First-principles data

Compound & Symmetry & System & Method & Formation energy [eV/atom] \\
\hline
NbVRu4Zn2 & P4/mmm & 1 + 1 superlattice & PET-MAD-S 1.6 (machine-learned potential) & -0.3 \\
Er2B3C2 & Cmmm & - & SevenNet-0 (machine-learned potential) & -0.6 \\